Simulation summary

Calculations on C on O's site next to Ge on Al's site in α-Al2O3 (R-3c) (charge +1, spin 1, about C1 symmetry, nucleus: Al with 5 O at 1.82 to 2.04 Å and 1 C at 2.11 Å, 2.11 Å from the atom with the most spin) with DD-PBE0 on HSE06 geometries yield a quadrupole coupling eQVzz/h of ²⁷Al of -4.05 MHz and a net spin on the atom (in its Voronoi cell) of 0.039 electrons. Calculations on the S–Zn complex (S_{N}–Zn_{Al}) in wurtzite AlN (charge +1, spin 1/2, about Cs symmetry, nucleus: Al with 4 N at 1.87 to 1.91 Å, 1.91 Å from the atom with the most spin, mean of 2 alike) with r2SCAN on HSE06 geometries yield a quadrupole coupling eQVzz/h of ²⁷Al of 4.79 MHz and a net spin on the atom (in its Voronoi cell) of -0.003 electrons.